Within SCAN+rVV10, Hf3PbO8 (Immm) (remark: doubtful: the cell and its end members may not have kept one structure) is found to have a PbO2–HfO2 mixing energy (P42/mnm endmembers as reference) of 23.27 meV/atom.